Q: What does PBEsol give for FeMnSr₂O₆ [P4/mmm]?
A: The density of electronic states g(E) within roughly 0.4 eV on either side of the Fermi level is 0.346 states/eV per atom, the spin polarization around the Fermi energy is 34.85 % and the maximum site-projected spin moment is 2.716 μB.

Task: estimate the rev-vdW-DF2 result for zinc at the tin position (Zn_Sn) in SnPd₂Ca [P6₃/mmc] (1 in 8) (remark: doubtful: it includes the strain energy of another functional's geometry).
Answer: substitution energy 0.21 eV

Task: estimate the GAM result for the (010) face of ordered In₀.₂Ga₀.₆Al₀.₂Sb [Cm] (8.8 Å film).
Answer: ionization potential (IP) 4.54 eV

Q: What does MS0 give for the (010) surface of CsMgInAs2 [C2/m] (6.6 Å film) (remark: doubtful: it includes the strain energy of another functional's geometry)?
A: The surface formation energy is 0.50 J m⁻².

Q: What does PBEsol give for a neutral nickel vacancy (V_Ni) (site 3 of 3) in Ni₃PdSe₆ [R3] (30-atom cell, from the pure elements)?
A: The defect formation energy is 1.14 eV.

Task: estimate the PBEsol result for Zn₂CdCa₃N₂As₂ [Pm] (remark: doubtful: the cell and its end members may not have kept one structure).
Answer: energy of mixing ΔE_mix (reference states: Ca₂ZnNAs and Cd₂ZnNAs, both in space group P21/m) -30.58 meV per atom

Task: estimate the HLE17 result for the (112̄0) face of Al₄N₂PAs [P3m1] (7.0 Å film).
Answer: EA 4.18 eV

Task: estimate the r2SCAN result for Ba substituting for Nb in Cu3Nb2O8 [P-1] (1 in 4) (remark: not the ground state).
Answer: maximum site-projected spin moment 0.710 μB